DFT results

| Compound | Symmetry | Case | Method | Remark | Formation energy E_f [eV] |
|---|---|---|---|---|---|
| TaNb2WS8 | R3m | neutral Ta_Nb defect (site 2 of 2), 36-atom supercell, referenced to the pure elements | vdW-DF-cx | doubtful: it includes the strain energy of another functional's geometry | 0.05 |
| W4MoS7Se3 | Cm | neutral v_W defect (site 2 of 4), 30-atom supercell, referenced to the pure elements | rVV10 | - | 4.76 |
| Ba2Pt3PdGe4 | P-4m2 | neutral Ge vacancy (site 3 of 3), 30-atom cell, from the pure elements | rMS-RPBEl | doubtful: it includes the strain energy of another functional's geometry | 1.38 |
| MgCdZnO3 | P6_3mc | neutral Zn_Cd defect, 48-atom supercell, referenced to the pure elements | MACE-MPA-0 (machine-learned potential) | - | -1.03 |
| Ca2Pt4GaSn3 | P-4m2 | neutral H interstitial, 30-atom cell, from the pure elements | r2SCAN+SOC | doubtful: it includes the strain energy of another functional's geometry | 0.05 |
| In3Ga2P4Sb | P1 | neutral Ga_In defect (site 1 of 3), 40-atom supercell, referenced to the pure elements | HSE06 | doubtful: it includes the strain energy of another functional's geometry | -0.19 |
| Sn6GeSi5 | P3m1 | neutral v_Sn defect (site 5 of 6), 36-atom supercell, referenced to the pure elements | MS2 | doubtful: it includes the strain energy of another functional's geometry | 3.73 |
| Sn2Ge3SeTe4 | Cm | neutral Te-on-Ge antisite (site 2 of 3), 30-atom cell, from the pure elements | r2SCAN+rVV10 | - | 1.17 |
| Ni2Si | Pmmn | neutral Si-on-Ni antisite (13-fold site), 36-atom cell, Si-rich | r2SCAN | - | 1.06 |
| Fe15Co | Pm-3m | neutral He interstitial, 32-atom cell, Fe-rich | r2SCAN+rVV10 | doubtful: it includes the strain energy of another functional's geometry | 4.19 |
| RuNi4Al5 | P4/m | neutral v_Al defect (14-fold site), 30-atom supercell, referenced to the pure elements | r2SCAN | - | 3.04 |
| In6AlP3As4 | Cm | neutral v_P defect (site 2 of 3), 42-atom supercell, referenced to the pure elements | MACE-MPA-0 (machine-learned potential) | - | 0.26 |
| In3Al2NP4 | Cm | neutral v_In defect (next to 4 P), 30-atom supercell, referenced to the pure elements | HSE06 | doubtful: it includes the strain energy of another functional's geometry | 4.38 |
| CoNi2Cu | I-4m2 | neutral v_Ni defect (site 1 of 2), 36-atom supercell, referenced to the pure elements | r2SCAN | - | 1.45 |
| Ag9In2Bi | P4/mmm | neutral v_Ag defect (site 2 of 4), 24-atom supercell, referenced to the pure elements | PET-OMat-S (machine-learned potential) | - | 0.47 |
| ZrTa2C3 | Immm | neutral B_i defect, 30-atom supercell, referenced to the pure elements | LDA | doubtful: it includes the strain energy of another functional's geometry | 2.45 |
| ScIrBi | F-43m | neutral Ar_i defect, 24-atom supercell, referenced to the pure elements | MACE-MPA-0 (machine-learned potential) | - | 0.19 |
| BaCaMgAu2 | I-4m2 | neutral Ba vacancy, 25-atom cell, from the pure elements | PBEsol | - | 2.48 |
| MgZr4InC2 | P-6m2 | neutral v_In defect, 32-atom supercell, referenced to the pure elements | MACE-MPA-0 (machine-learned potential) | - | 2.07 |
| Zr5V2C2N5 | P1 | neutral Va_N defect (site 2 of 5), 28-atom supercell, referenced to the pure elements | r2SCAN | doubtful: the cells may differ in a second way, such as a distortion that only some of them made, so their differences needn't come from the stated change | 2.86 |
| HfNbAu | P4/nmm | neutral Hf_Nb defect, 24-atom supercell, referenced to the pure elements | r2SCAN | - | 0.24 |
| TaW3Mo2N6 | P3m1 | neutral v_N defect (site 6 of 6), 48-atom supercell, referenced to the pure elements | MACE-MPA-0 (machine-learned potential) | - | 1.21 |
| InAl5N3P3 | P3m1 | neutral N_i defect, 48-atom supercell, referenced to the pure elements | PBEsol | - | -1.65 |
| KHBr2 | P6_3/mmc | neutral v_Br defect, 32-atom supercell, referenced to the pure elements | r2SCAN+D3(BJ) | doubtful: it includes the strain energy of another functional's geometry | 3.60 |